bare Mo(110) versus amorphous SiO2 with 4.1 OH per nm², initial uptake of bis(ethylbenzene)molybdenum after the inhibitor bis(dimethylamino)dimethylsilane (100 Pa; a full layer wherever it stays), precursor at 10 Pa; transition-state theory on r²SCAN+rVV10 (no better than guessing on published processes) (remark: this method missed its lab check on sticking probabilities; first steps on ideal surfaces, not a film's selectivity; one patch of a glass that a learned potential made; the slab has a lower form; this approach missed its lab check on selectivity; uptake on Mo(110) may be too high; uptake on SiO2 is rough); log10 of the ratio of the uptake rate on Mo(110) to that on SiO2 at 150 °C 12.8; log10 of the ratio of the uptake rate on Mo(110) to that on SiO2 at 250 °C 9.8; log10 of the ratio of the uptake rate on Mo(110) to that on SiO2 at 350 °C 7.9